Calculated properties

body-centered cubic Nb by r2SCAN with spin–orbit coupling + Boltzmann transport (remark: the phonons aren't converged) => electron-phonon resistivity ρ_e-ph at T = 295 K 19.5 μΩ-cm, electron-phonon resistivity ρ_e-ph at T = 373 K 24.9 μΩ-cm
Ni₃Sn₄ (C2/m, no. 12) by r2SCAN + Boltzmann transport (remark: this method missed its lab check) => ρ_xx at 295 K (phonon-limited, along a) 20.3 μΩ-cm, electron–phonon-limited resistivity ρ_yy(295 K) along b 9.26 μΩ-cm, phonon-limited resistivity at 295 K, zz component 17.0 μΩ-cm, xz element of the intrinsic (phonon) resistivity tensor at 295 K 6.32 μΩ-cm, orientationally averaged phonon-limited resistivity at 295 K 13.0 μΩ-cm